DFT results

formula & case & method & remark & binding energy of the Rh 3d5/2 photoemission line (zero at the Fermi level, calibrated using one measured line) [eV] & Rh 3d5/2 BE shift from the substrate signal [eV] & Rh 3d5/2 XPS shift due to initial-state effects, measured from the substrate's own peak [eV] & Rh 3d5/2 core-level shift from the substrate line (final-state part only) [eV] \\
\hline
adsorbate-free Rh(111) & surface Rh atom (bonded to 9 Rh, and to Mo of the adsorbate; level with the adsorbate-free surface's top heavy atom) beside the adsorbed product of the step MoOCl4 → MoOCl3* + Cl*, surface coverage 1.01 nm⁻² & r2SCAN ΔSCF on r2SCAN+rVV10 geometries & its lab check passed, but had no case like this; the product may have lower forms & 307.29 & 0.07 & -0.17 & 0.24 \\